Calculated properties

## monoclinic AgAl3 (110) surface (space group P2/c), 14.3 Å film
DFT-r2SCAN results
calculated VBM–CBM gap: 0.00 eV

## lacunar spinel Mo4GaS8 (001) surface (space group F-43m), 14.5 Å film
DFT-PBEsol results
net magnetic moment μ: 0.02 μB per atom